Q: What does r²SCAN on HSE06 geometries give for a pair made of a F substitutional on O and a Ti substitutional on Hf in zircon-type hafnium orthosilicate (charge 0, spin 1/2, about Cs symmetry, nucleus: O with 1 Si at 1.63 Å, 1 Ti at 2.11 Å and 1 Hf at 2.25 Å, 2.11 Å from the atom with the most spin, mean of 2 alike) (remark: in a test radical the isotropic part was over 25% off the all-electron value)?
A: The ¹⁷O isotropic hyperfine coupling constant is 5.32 MHz and the anisotropic ¹⁷O hyperfine coupling constant b (A∥ = a + 2b) is -0.52 MHz.

Task: estimate the DFT-r2SCAN result for F solute at the (20-21)[1-210] symmetrical tilt grain boundary in hcp Ru (one solute atom per 0.72 nm²) (remark: not checked against measurements; the host has moments that may be an artifact).
Answer: surface segregation energy from a substitutional site in bulk Ru, solute at its most stable site on either fracture surface (negative if bound) -5.35 eV

Q: What does DD-r²SCAN give for Tc on In's site in bixbyite In2O3 [Ia-3] (on the In site with 6 O neighbours at a mean 2.19 Å, net spin 2 μB at charge +2 and 3 μB at charge +1, in a metastable form at charge +1) (remark: the host also self-traps holes; such values missed their lab check)?
A: The vertical photoluminescence energy for hole capture at charge +1 is 0.76 eV and the vertical photoionization energy for hole emission from charge state +2 is 3.16 eV.

Q: What does r²SCAN+rVV10 give for a gain peak (mostly the rock of CH3 bonded to N; the higher in wavenumber of 2 such) in the infrared difference spectrum (after less before, reacting groups only, field normal to the surface, 20 cm-1 line width) of the step SiMe3(NMe2) → SiMe3* + NMe2* on bare (-111) surface of monoclinic HfO2 (1.3 nm² cell) (remark: such values missed their lab check in r2SCAN+rVV10; the product may have lower forms)?
A: The harmonic frequency is 1205 cm^-1.